First-principles data

| compound | symmetry | case | theory | remark | result |
|---|---|---|---|---|---|
| Cu2Mn3Zn3 | Immm | - | PET-OMat-S (machine-learned potential) | - | volume 13.2 Å³ per atom |
| Pd3Zn | P6_3/mmc | at the lattice parameters of MnPd3 | LDA | - | theoretical band gap 0.00 eV |
| C10H10Cl4N2Pt | C2/m | - | rVV10 | doubtful | hole mass (harmonic mean over directions) 4.553 m_e |
| Na2MnSnSe4 | I-4 | +1.2% uniaxial strain along [001] | PBEsol | - | net magnetic moment 0.00 μB per atom |
| MgNi2Ta | P4/mmm | - | HSEsol | - | density of states within about 0.2 eV of the Fermi level 0.285 states/eV per atom; mean Fermi velocity 6.247 10⁵ m/s |
| S3Se4Sn3Zn4 | R3m | - | PET-OMat-S (machine-learned potential) | doubtful: it relaxed to a cell whose proportions differ from the given one's by over 8% | volume 27.9 Å³ per atom |
| AsLa4PTe2 | Pmm2 | - | PBEsol | - | density of states within about 0.2 eV of the Fermi level 0.369 states/eV per atom |
| Sr5N2Se2 | C2/m | - | HSE06 | - | formation energy -1.22 eV per atom |
| CsErO2 | R-3m | - | r²SCAN | - | net magnetic moment 0.75 μB per atom |
| MoPt5Cu4 | P4/mmm | - | PET-OMat-S (machine-learned potential) | - | elastic constant C44 94.17 GPa; Poisson's ratio (Hill average) 0.338; longitudinal speed of sound in a polycrystal 4.310 km/s; transverse speed of sound in a polycrystal 2.134 km/s; elastic Debye temperature 295.1 K |
| InLiNbRh | F-43m | - | PBEsol | without LO-TO splitting | highest zone-center phonon frequency 414 cm⁻¹ |
| Br2O4Pb2SnTe | Amm2 | +2.4% isotropic strain within the (100) plane | r²SCAN+SOC | - | theoretical smallest direct gap 1.830 eV |